When the intrinsic-type stacking fault on the (111) plane of SiC (space group F-43m) (2×10²⁰ e⁻/cm³ in the conduction band) is calculated with LDA on r2SCAN geometries (remark: not checked against measurements), the fault energy is 9.1 mJ/m².